First-principles data

Q: What does r²SCAN+rVV10 + transition-state theory with a kT/h prefactor give for O vacancy in the vicinity of the a-InGaZnO₄/a-Al₂O₃ interface (6.4 Å into the amorphous InGaZnO4 from interface 1, total charge 0, reaction: the O vacancy + H2 → 2 H on its cations) (remark: one path at one site in one model; an end point may not be fully relaxed; more than one step, with one saddle converged; the path dips below its end; not checked against measurements)?
A: The log10 of the zero-point-corrected reverse rate per second (at 125 °C) is 2.8 and the log10 of the zero-point-corrected reverse rate per second (at 400 °C) is 7.1.

Task: estimate the r²SCAN-D4//ωB97X-D3(BJ) result for the gas-phase dissociation SiH(OMe)2 → SiH(OMe) + OCH3 (remark: not checked against measurements).
Answer: bond dissociation energy at 0 K 3.41 eV

Task: estimate the r²SCAN on PBEsol geometries result for random vacancies on the Si sublattice of cubic OsSi (osmium monosilicide) (Pm3̄m) (6.1 per 100 lattice sites, or 12% of the Si sites).
Answer: rough share of the projected density of states at the Fermi level (on Si) 4 % and rough share of the projected density of states at the Fermi level (on Os) 96 %

Task: estimate the r²SCAN on r²SCAN+rVV10 geometries result for a C atom (bonded to 2 H, C and Zn, and to Mo of the surface) of intact adsorbed ZnEt2 on Mo(110) slab with a p(2×1) array of O adatoms in threefold-coordinated hollows (½ monolayer) (coverage 0.89 per nm²) (remark: at best metastable, as a reacted form is lower).
Answer: Bader charge of C (ground state) -0.40 e, Bader charge of C (with the core hole, counting its charge) -1.18 e and adsorbate's gain of Bader electrons with the core hole (which overstates the charge transfer) 0.62